SnGeSiN4 in No. 6, Bi substitutional on Ge (site 1 of 2), 1 in every 4 substituted by r2SCAN meta-GGA → total spin magnetic moment of the cell 0.926 Bohr magnetons, highest spin moment of any atom 0.174 Bohr magnetons